When Zr8Co3Cu (C222) (+1% biaxial strain in the (010) plane) is calculated with vdW-DF2, the density of states within about 0.4 eV of the Fermi level is 1.362 states/eV per atom, the energy relative to the unstrained cell is 0.950 meV/atom and the mean in-plane stress, positive in tension is 0.860 GPa. When SrHfSb2O8 (P-3m1) is calculated with LDA, the electron effective mass is 0.39 electron masses.